Simulation summary

- Hf2AlSi2 [Immm], +1.6% biaxial strain in the (010) plane, other dimensions held: SG4 density of electronic states g(E) within roughly 0.2 eV on either side of the Fermi level 0.421 states/eV per atom, ΔE vs. the undeformed cell 9.221 meV per atom, direction-averaged in-plane stress σ_ip (positive for tension) 5.470 GPa
- NaSbSe3 [C2/m, No. 12], constrained to the NaPSe3 lattice: PBEsol calculated direct gap E_g,dir 0.202 eV
- Zn2PdNiAs2 [P-4m2, No. 115], +0.75% [100] uniaxial strain: PET-OMat-S (machine-learned potential) (remark: without LO-TO splitting) highest-frequency Γ mode without LO–TO splitting 216 cm^-1
- Zn3MgCsP3 [Pmm2, No. 25]: HSE06 calculated direct gap E_g,dir 1.296 eV, m_h* (harmonic average over directions) 0.439 m_0